m-hafnium oxide, Ba(Hf)–Sn(Hf) complex, q = -1, S = 1/2, approximately C1 symmetry by DD-PBE0 on HSE06 geometries -> total spin population on the Ba atoms 0.02 electrons, total spin population on the Hf atoms -0.02 electrons, total spin population on the O atoms 1.00 electrons, total spin population on the Sn atoms 0.00 electrons